| Compound | Symmetry | Case | Theory | Result |
|---|---|---|---|---|
| Zr₄₈Be | P3̄1m, No. 162 | spin-unpolarized | r2SCAN | density 6.39 g/cm³; cohesive energy 5.61 eV/atom; states at Fermi level 0.839 per eV per atom |
| HfTaSi | Fmmm, No. 69 | - | r2SCAN | density 12.58 g/cm³; energy above competing phases 46 meV/atom; cohesive energy 7.03 eV/atom; states at Fermi level 0.50 per eV per atom |